{"formula": "H2 Hf1 Te1", "sg": "I4mm, tetragonal", "xc": "r2SCAN meta-GGA", "electron band mass [m_0]": 0.41}
{"formula": "S3 Se1 Te2 Y4", "sg": "C2, monoclinic", "xc": "GLLB-SC", "electron band mass [m_0]": 0.42}